HSE06 predicts that Sn2H2Cl4 in P21/c (remark: doubtful: it includes the strain energy of another functional's geometry) has a formation energy of -0.6 eV/atom.
MACE-MPA-0 (machine-learned potential) gives VWMoMn intermetallic in No. 131 a formation energy of -0.1 eV/atom.
PET-MAD-S 1.6 (machine-learned potential) gives RhSn2 intermetallic in No. 70 a formation energy of -0.3 eV/atom.
HSE06 predicts that the calcium chromium oxide Ca3Cr2O7 in No. 139 (remark: not the ground state; doubtful: it includes the strain energy of another functional's geometry) has a formation energy of -2.5 eV/atom.
MACE-MPA-0 (machine-learned potential) predicts that Nb2Cu3Ir intermetallic in No. 194 has a formation energy of -0.1 eV/atom.
vdW-DF2 gives SnZn4S3Se2 in No. 44 (remark: doubtful: it includes the strain energy of another functional's geometry) a formation energy of -0.7 eV/atom.
HSE06 gives the barium iron cobalt carbide Ba6FeCoC8 in No. 2 (remark: doubtful) a formation energy of 0.1 eV/atom.
rMS-RPBEl predicts that the vanadium niobium molybdenum carbide V2Nb3MoC4 in No. 156 has a formation energy of -0.2 eV/atom.
PBEsol+D3(BJ) predicts that AgIn intermetallic in No. 99 (relaxed from Cmm2) (remark: doubtful: it includes the strain energy of another functional's geometry) has a formation energy of 0.0 eV/atom.
SevenNet-0 (machine-learned potential) gives PtMn7 intermetallic in No. 187 a formation energy of 0.0 eV/atom.
MACE-MPA-0 (machine-learned potential) gives the europium cobalt phosphide EuCo4P3 in No. 123 a formation energy of -0.8 eV/atom.
HSE06 gives the thallium vanadium fluoride TlVF8 in No. 38 a formation energy of -2.4 eV/atom.